Computed values

Task: estimate the HSE result for Cs4CdU3O12 in Im-3m, #229.
Answer: calculated energy gap including spin-orbit interaction 2.93 eV

Q: What does r²SCAN give for Sr3Mg2Au3In in Amm2, #38?
A: The calculated energy gap including spin-orbit interaction is 0.00 eV.

Q: What does r²SCAN+rVV10 give for AgBi2Se4 in C2/m, #12?
A: The calculated energy gap including spin-orbit interaction is 0.00 eV.

Q: What does r²SCAN give for Gd3YC2Te2 in P3m1, #156?
A: The calculated energy gap including spin-orbit interaction is 0.00 eV.